When tetragonal Hg2Zn2SeTe3 in P-4m2 is calculated with MACE-MPA-0 (machine-learned potential), the minimum optical phonon frequency ω_min at the Γ point (imaginary modes negative) is 21.95 cm^-1.

When hexagonal Sc4SnN2Se in P-6m2 is calculated with r²SCAN, the bulk resistivity at room temperature is 27.8 μΩ-cm.